First-principles data

Within ωB97M-V/SMD//B3LYP-D4, the intermediate in the aqueous oxidation of the Ge-Si bond of GeH2(OH)-SiH3 (a cluster model of SiGe) by peracetic acid with HF (3 further explicit waters, etchant at 1 mol/L, its parts already together, multistep oxidation; at this point: with the bond whole) is found to have a WBI of the Ge–Si bond to the leaving group of 0.88, a net atomic charge of the germanium centre from intrinsic atomic orbitals of 0.53 e and an intrinsic atomic orbital (IAO) charge of the departing silicon of 0.62 e.